With r2SCAN on PBEsol geometries, we obtain for antisite disorder in CoSi (P213) (long-range order parameter 0.75, where 1 is ordered and 0 random, begun with parallel moments) (remark: this functional tends to overestimate metals' moments) an average local moment magnitude of 0.18 μ_B and a largest local magnetic moment magnitude of 1.77 μ_B.
With DFT (PBEsol), we obtain for a random distribution of Ru on the Al sublattice of Ru2Al3 (I4/mmm, tetragonal) (12.0 per 100 lattice sites, or 20% of the Al sites, begun with parallel moments) (remark: a cell changed shape, which a film might not allow) an average local moment magnitude of 0.03 μ_B and a largest local magnetic moment magnitude of 1.26 μ_B.